crystal	space group	case	theory	remark	result
Ca2CuO4	I4/mmm	on the lattice of Sr2CuO4	MACE-MPA-0 (machine-learned potential)	without LO-TO splitting	highest phonon wavenumber at q = 0 (without LO–TO splitting) 462 cm-1
HfTa3C4	Cmmm	-	PET-OMat-S (machine-learned potential)	without LO-TO splitting	highest phonon wavenumber at q = 0 (without LO–TO splitting) 704 cm-1
Pb2SSe	R-3m	-	DFT-LDA	-	volume per atom 26.3 A^3/atom
YCu2Zn3	P6/mmm	-	r²SCAN	-	e-ph resistivity at 300 K (I ∥ ab) 16.46 μΩ cm; phonon-limited resistivity along the c axis at 300 K 11.64 μΩ cm; electron-phonon coupling constant λ 0.399; average distance an electron travels between collisions at 300 K 8.042 nm